With r²SCAN, we obtain for MgBeSe2 (#122) (temperature: 300, grain: 20) a maximum directional lattice thermal conductivity at room temperature from the Boltzmann transport equation with r2SCAN of 19.81 W/(m·K), an average lattice thermal conductivity κ_L at room temperature without isotope scattering (Boltzmann transport equation, r2SCAN) of 20.83 W/(m·K), a relative weight of four-phonon processes in the scattering of heat-conducting phonons at room temperature (r2SCAN Boltzmann transport) of 7.2 %, a Λ at κ_cum/κ_L = 0.5 (r2SCAN phonon BTE, 300 K) of 118.4 nm, an a-axis lattice thermal conductivity at room temperature (r2SCAN, phonon BTE) of 19.81 W/(m·K) and a r2SCAN lattice thermal conductivity κ_L in the b direction at room temperature from the phonon Boltzmann equation of 19.81 W/(m·K).
With r2SCAN+rVV10, we obtain for Al8C5S2 (P-3m1) (temperature: 300) a maximum directional lattice thermal conductivity at room temperature from the Boltzmann transport equation with r2SCAN of 31.93 W/(m·K), an average lattice thermal conductivity κ_L at room temperature without isotope scattering (Boltzmann transport equation, r2SCAN) of 22.36 W/(m·K), a relative weight of four-phonon processes in the scattering of heat-conducting phonons at room temperature (r2SCAN Boltzmann transport) of 3.7 %, a Λ at κ_cum/κ_L = 0.5 (r2SCAN phonon BTE, 300 K) of 71.6 nm, an a-axis lattice thermal conductivity at room temperature (r2SCAN, phonon BTE) of 31.93 W/(m·K) and a r2SCAN lattice thermal conductivity κ_L in the b direction at room temperature from the phonon Boltzmann equation of 31.93 W/(m·K).
Calculations on BaLa2Mn4As4O2 (#139) (temperature: 300) with r²SCAN (remark: without scattering by spins) yield a maximum directional lattice thermal conductivity at room temperature from the Boltzmann transport equation with r2SCAN of 7.51 W/(m·K), an average lattice thermal conductivity κ_L at room temperature without isotope scattering (Boltzmann transport equation, r2SCAN) of 5.89 W/(m·K), an a-axis lattice thermal conductivity at room temperature (r2SCAN, phonon BTE) of 7.51 W/(m·K), a r2SCAN lattice thermal conductivity κ_L in the b direction at room temperature from the phonon Boltzmann equation of 7.51 W/(m·K) and a c-axis phonon thermal conductivity κ_ph at room temperature (Boltzmann transport equation, r²SCAN meta-GGA) of 2.62 W/(m·K).
With r²SCAN, we obtain for Li2NiSi2 (#141) (temperature: 300) (remark: without scattering by electrons; metallic, and in good metals electrons carry most of the heat; the lattice part leaves out scattering by electrons, so may be too high) a maximum directional lattice thermal conductivity at room temperature from the Boltzmann transport equation with r2SCAN of 4.83 W/(m·K), an average lattice thermal conductivity κ_L at room temperature without isotope scattering (Boltzmann transport equation, r2SCAN) of 4.37 W/(m·K), an a-axis lattice thermal conductivity at room temperature (r2SCAN, phonon BTE) of 4.04 W/(m·K), a r2SCAN lattice thermal conductivity κ_L in the b direction at room temperature from the phonon Boltzmann equation of 4.04 W/(m·K) and a c-axis phonon thermal conductivity κ_ph at room temperature (Boltzmann transport equation, r²SCAN meta-GGA) of 4.83 W/(m·K).
With r²SCAN, we obtain for delafossite CuInO2 (#166) a maximum directional lattice thermal conductivity at room temperature from the Boltzmann transport equation with r2SCAN of 37.50 W/(m·K).
With r²SCAN, we obtain for triclinic WO3 (P-1) a maximum directional lattice thermal conductivity at room temperature from the Boltzmann transport equation with r2SCAN of 8.77 W/(m·K).
Calculations on IrPS (#198) (temperature: 300) with r²SCAN yield a maximum directional lattice thermal conductivity at room temperature from the Boltzmann transport equation with r2SCAN of 50.62 W/(m·K), an average lattice thermal conductivity κ_L at room temperature without isotope scattering (Boltzmann transport equation, r2SCAN) of 51.68 W/(m·K), a relative weight of four-phonon processes in the scattering of heat-conducting phonons at room temperature (r2SCAN Boltzmann transport) of 2.1 %, a Λ at κ_cum/κ_L = 0.5 (r2SCAN phonon BTE, 300 K) of 246.7 nm, an a-axis lattice thermal conductivity at room temperature (r2SCAN, phonon BTE) of 50.62 W/(m·K) and a r2SCAN lattice thermal conductivity κ_L in the b direction at room temperature from the phonon Boltzmann equation of 50.62 W/(m·K).
Calculations on Cs4Zn2SnGeTe8 (#2) with r2SCAN+rVV10 yield a maximum directional lattice thermal conductivity at room temperature from the Boltzmann transport equation with r2SCAN of 0.32 W/(m·K).